Computed values

Task: estimate the r²SCAN ΔSCF on r²SCAN+rVV10 geometries result for a surface In atom (bonded to 5 O, and to O of the adsorbate; 1.2 Å below the adsorbate-free surface's top heavy atom; In-O 2.09 to 2.48 Å, In-adsorbate O 2.12 Å) beside intact adsorbed HCOOH on hydroxylated bixbyite In2O3(111) substrate with 3.4 × 10¹⁴ bridging OH groups/cm² (surface coverage 0.56 nm⁻²) (remark: its calibration, in a metal, may not carry over; at best metastable, as a reacted form is lower).
Answer: binding energy E_b of the indium 3d5/2 level with respect to the vacuum level of the surface without adsorbates (calibrated to one measured line) 448.77 eV